Computed values

- Y in place of Zn at the 180° domain wall on (21-30) in wurtzite ZnO, an IDB* with a kink every 2½ cells, whose step moves those kinks, charge +1, one defect per 89 Å² of wall: r2SCAN+rVV10 shortest bond distance around Y at the energetically preferred domain-wall site 2.12 angstrom, q_Bader(Y) at the most stable domain-wall site 2.17 e, smallest Y bond length, lower-energy domain 2.13 angstrom, Bader charge on Y in the energetically favored domain 2.16 e